Q: What does r2SCAN give for AuCu7In4 in P-3m1?
A: The density is 9.899 g/cm³, the mean distance to the nearest neighbour is 2.618 Å, the lattice constant a is 4.413 Å, the lattice constant c is 10.95 Å and the mean distance from the Au site to its 8 nearest neighbours is 2.815 Å.

Q: What does MACE-MPA-0 (machine-learned potential) give for Mg2CuO3 in Immm (+1.6% uniaxial strain along [010])?
A: The volume is 9.7 Å³/atom.

Q: What does HSE06 give for YScAlN3 in Cm (+1% uniaxial strain along [010])?
A: The calculated band gap is 1.43 eV.

Task: estimate the r2SCAN result for ordered Sn0.25Si0.75S2 in C2 (+1.8% shear strain between [010] and [001]) (remark: doubtful).
Answer: hole mass (harmonic mean over directions) 1.604 m_e